Computed values

* OH-terminated α-cristobalite SiO₂(101), 4.9 single SiOH/nm², reaction O-SiMe2(NMe2)* + H2O2 → O-SiMe(NMe2)(OMe)* + H2O (oxidant's insertion; following O-H* + SiMe2(NMe2)2 → O-SiMe2(NMe2)* + HNMe2; the grafted Si is bonded to one O of the surface), 1.63 nm² cell: r2SCAN+rVV10 (remark: a structure isn't fully relaxed) lower bound on the transition state's imaginary frequency 261 cm-1